Computed values

An O atom (bonded to 1 In, 2 Ga and 1 Zn; 3.32 Å from the defect) at interstitial H (charge +1; as a hydroxyl; nearest metals Ga at 2.5 Å, In at 2.7 Å, Ga at 2.9 Å, In at 3.1 Å and Zn at 3.1 Å) in amorphous InGaZnO4 (cooled at 3 K/ps) was studied in DFT-r2SCAN (remark: such values missed their lab check; a learned potential made the glass), where its C_Q(¹⁷O) equals -1.94 MHz and its EFG asymmetry parameter η equals 0.47. Within RPBE//r²SCAN+rVV10, the reaction Ni(hfac)2* → Ni vacancy + Ni(hfac)2(g) at a top Ni atom (originally bonded to 5 F) on NiF2(110) surface (1.20 nm² supercell) (remark: not checked against measurements; a structure isn't fully relaxed; another spin state is close in energy; crowded by its periodic images) is found to have a desorption energy of the volatile etch product of -1.57 eV. Within rev-vdW-DF2, NbI5 on Si-terminated NbSi2(10-12) with 5.2 I atoms per nm² preadsorbed (supercell area of 1.53 nm²) (remark: this method missed its lab check on clean surfaces; it may split as it lands) is found to have an adsorption energy, with more negative values meaning stronger binding of -1.09 eV. the bond-breaking step CH3C(CH3)NCCH2* → CH3CCH3* + CH2CN* on η2-CuAl(001) (b < c < a) terminated in Al/Cu was studied in optB88-vdW//rev-vdW-DF2 (remark: not checked against measurements), where its ΔE_rxn (species adsorbed separately) equals -0.36 eV. Within r²SCAN-D4/SMD//B3LYP-D4, the Ti-O bond-breaking reaction in wet etching of Ti silicate by aqueous H3PO4 (cluster model TiF3-OSi(OH)3) (3 additional explicit H₂O, etchant at 1 mol L⁻¹, path starting with binding of the new group at the metal center) (remark: this method missed its lab check; includes the metal's uptake of water; the metal may hold too few waters; forms with a further bridge, which can be much lower, were left out) is found to have a G(reactant complex) − G(separated reactants) at 25 °C of -41.5 kJ mol⁻¹, an activation free energy from the separated reactants to the first transition state (Ti–O bond formation) at 25 °C of -18.3 kJ mol⁻¹, a relative free energy ΔG of IM1 at 25 °C (bond still intact, new ligand other than water at the metal centre, separated reactants taken as zero) of -58.3 kJ mol⁻¹, a relative Gibbs energy of TS2 (hydrogen transfer, 25 °C, separated reactants as zero) of -43.1 kJ mol⁻¹, a free energy of intermediate 2, with the bond unbroken and a new non-aqua ligand on the metal centre, relative to the isolated reactants at 25 °C of -41.2 kJ mol⁻¹ and a Gibbs energy ΔG of the Ti–O bond-breaking transition state TS3 at 25 °C referenced to infinitely separated reactants of -7.3 kJ mol⁻¹. Within r²SCAN on HSE06 geometries, the Al_Zn-Ag_Zn associate in B4 ZnO (charge +1, spin 1/2, about C1 symmetry, nucleus: Zn with 4 O at 1.96 to 1.99 Å, 3.36 Å from the atom with the most spin) is found to have a ⁶⁷Zn quadrupolar coupling constant C_Q of 6.90 MHz and an atomic spin population (Voronoi partitioning) of 0.006 electrons. SiH3SiHSiH3 adsorbed on Co/Si-terminated CoSi(100) precovered with 1.9 (EtCp) per nm² (1.56 nm² cell) was studied in rev-vdW-DF2, where its q_ads (Bader) equals -0.06 e, its adsorbate-induced work function change equals 0.20 eV and its highest-frequency harmonic mode of the adsorbate equals 2124 cm-1. Within DFT-PBEsol, the Pd adatom on Si-terminated MnP-type PdSi(001) (ideal cut, lowest-energy termination) (remark: the same calculation in r2SCAN missed its lab check on pure metals' adatoms; its lowest form is 2 × Si vacancy plus 2 × Si adatom plus Pd adatom; a lower path may exist; a lower form of the defect may exist; may depend on the cell's size; this ideal face wouldn't be stable in equilibrium) is found to have a migration energy barrier in the [010] direction of 1.37 eV, a saddle-point energy for migration along [010] relative to the path's lowest metastable state of 1.06 eV, a relative saddle energy (path ∥ [010], unreconstructed defect taken as zero) of 0.73 eV, a migration energy E_m for motion across [010] of 1.86 eV, a diffusion barrier across [010] measured from the lowest-energy metastable state on the pathway of 1.27 eV and an energy difference ΔE (saddle point minus unreconstructed defect) for the path across [010] of 1.21 eV.